{"formula": "ordered Mg0.5Cd0.5B2", "sg": "Pmmm", "xc": "r²SCAN", "remark": "doubtful", "mixing enthalpy with respect to P6/mmm MgB2 and P6/mmm CdB2 [meV atom⁻¹]": 17.00}